DFT results

When bulk CdTe (F-43m) in which 6.25% of the tellurium sites are occupied by antimony (impurity density 9.0×10²⁰ cm⁻³) (periodic neutral dopants, pristine r2SCAN+rVV10 cell) is calculated with r2SCAN (remark: not checked against measurements), the SOC-induced change in E_VBM − E_F (undoped host, rigid-band approximation, same hole concentration) is 0.146 eV. When Ga-for-Ta substitution in amorphous Ni50Ta50 (average over sites) is calculated with r2SCAN (remark: a learned potential made the glass), the net atomic charge of Ga from Bader analysis is -0.26 e, the atomic volume of Ga from Bader analysis is 14.6 Å^3, the μ(Ga) is 0 μ_B and the NN distance around Ga is 2.38 Å.